Q: What does r2SCAN on rescaled PBEsol geometries give for a free-standing 0.47 nm diameter [111] nanowire of Ni (Fm-3m) (10 atoms per repeat, 300 K, current along the wire) (remark: not checked against measurements; a lower magnetic state may have been missed; very sensitive to the Fermi level)?
A: The ballistic conductance is 2.10 G₀, the ballistic conductance per cross-sectional area is 0.932 ×10¹⁵ S/m², the ratio to the bulk's ballistic conductance per area is 0.580, the ratio to the bulk's conductivity (at the same constant relaxation time) is 0.894 and the share of the ballistic conductance in the majority spin channel is 71 %.

Q: What does r2SCAN give for a freestanding 0.42-nm-diameter nanowire oriented along the [0001] direction of Ni2Al3 (P-3m1) (5 atoms per repeat, as Al3Ni2, 300 K, current along the wire) (remark: not checked against measurements; magnetic here, unlike the bulk, perhaps spuriously; another spin state competes)?
A: The ballistic conductance (Fermi level shifted by -0.2 eV) is 1.94 G₀, the ballistic conductance (Fermi level shifted by -0.1 eV) is 2.11 G₀, the ballistic conductance (Fermi level shifted by +0.1 eV) is 2.69 G₀ and the ballistic conductance (Fermi level shifted by +0.2 eV) is 2.86 G₀.

Q: What does PBEsol on rescaled r2SCAN geometries give for a freestanding 0.76-nm-diameter nanowire oriented along the [2-1-10] direction of Pt2Al3 (P-3m1) (12 atoms per repeat, as Al7Pt5, 300 K, current along the wire) (remark: not checked against measurements)?
A: The ballistic conductance is 3.30 G₀, the ballistic conductance per cross-sectional area is 0.565 ×10¹⁵ S/m², the ratio to the bulk's ballistic conductance per area is 1.16 and the ratio to the bulk's conductivity (at the same constant relaxation time) is 0.623.

Q: What does r2SCAN give for a freestanding 0.46-nm-diameter nanowire oriented along the [0001] direction of Ta2N (P-3m1) (6 atoms per repeat, as Ta4N2, 300 K, current along the wire) (remark: not checked against measurements; magnetic here, unlike the bulk, perhaps spuriously; another spin state competes)?
A: The ballistic conductance is 1.52 G₀, the ballistic conductance per cross-sectional area is 0.720 ×10¹⁵ S/m², the ratio to the bulk's ballistic conductance per area is 0.779, the ratio to the bulk's conductivity (at the same constant relaxation time) is 0.529 and the share of the ballistic conductance in the majority spin channel is 67 %.

Q: What does PBEsol on rescaled r2SCAN geometries give for a free-standing 2.04 nm diameter [100] nanowire of Ir (Fm-3m) (88 atoms per repeat, 300 K, current along the wire) (remark: not checked against measurements)?
A: The ballistic conductance is 37.9 G₀, the ballistic conductance per cross-sectional area is 0.909 ×10¹⁵ S/m², the ratio to the bulk's ballistic conductance per area is 0.442 and the ratio to the bulk's conductivity (at the same constant relaxation time) is 0.168.

Q: What does PBEsol on rescaled r2SCAN geometries give for a freestanding 0.48-nm-diameter nanowire oriented along the [110] direction of Mo2N (I41/amd) (9 atoms per repeat, as Mo6N3, 300 K, current along the wire) (remark: not checked against measurements; partly reconstructed from the ideal cut; functionals differ widely on its moments)?
A: The ballistic conductance is 1.01 G₀, the ballistic conductance per cross-sectional area is 0.442 ×10¹⁵ S/m², the ratio to the bulk's ballistic conductance per area is 0.473 and the ratio to the bulk's conductivity (at the same constant relaxation time) is 0.333.

Task: estimate the RPBE on rescaled r2SCAN geometries result for a freestanding 0.85-nm-diameter nanowire oriented along the [2-1-10] direction of Al3Ir (P63/mmc) (16 atoms per repeat, as Al12Ir4, 300 K, current along the wire) (remark: not checked against measurements; partly reconstructed from the ideal cut).
Answer: ballistic conductance 3.16 G₀, ballistic conductance per cross-sectional area 0.418 ×10¹⁵ S/m², ratio to the bulk's ballistic conductance per area 1.62 and ratio to the bulk's conductivity (at the same constant relaxation time) 1.81

Task: estimate the PBEsol on rescaled r2SCAN geometries result for a free-standing 1.16 nm diameter [2-1-10] nanowire of Ti (P63/mmc) (18 atoms per repeat, 300 K, current along the wire) (remark: not checked against measurements; partly reconstructed from the ideal cut; a lower magnetic state may have been missed; another spin state competes).
Answer: ballistic conductance (Fermi level shifted by -0.2 eV) 8.52 G₀, ballistic conductance (Fermi level shifted by -0.1 eV) 9.06 G₀, ballistic conductance (Fermi level shifted by +0.1 eV) 8.45 G₀ and ballistic conductance (Fermi level shifted by +0.2 eV) 6.93 G₀